Calculated properties

AsPSe$_2$Y$_4$ (P2/m), neutral Y vacancy defect (next to 1 As, 2 P and 3 Se), 32-atom cell
functional: r2SCAN+SOC
DOS near E$_F$ (about ±0.4 eV): 0.271 states/eV per atom

(010)-oriented LaRhSi$_2$ surface (P2$_1$/m), 8.2 Å film
functional: HSEsol+SOC
DOS near E$_F$ (about ±0.2 eV): 0.407 states/eV per atom

Ta2Nb3C4 (C2/m), neutral Nb-on-Ta antisite, 27-atom cell
functional: DFT-r2SCAN
average outward displacement of the defect's nearest neighbors: 0.011 Å
maximum atomic displacement in the host lattice: 0.013 Å

Cr$_2$GaKO$_8$ (C2/m)
functional: DFT-HSE06
calculated widest DOS gap near the Fermi level E$_F$: 3.737 eV
calculated gap between the highest occupied and lowest unoccupied levels: 3.737 eV